With DFT (r2SCAN), we obtain for BaSrMg$_4$Ti$_4$O$_{14}$ (Cm, monoclinic) an energy of mixing from SrMg2Ti2O7 and BaMg2Ti2O7 in the Cm structure of 1.208 meV/atom.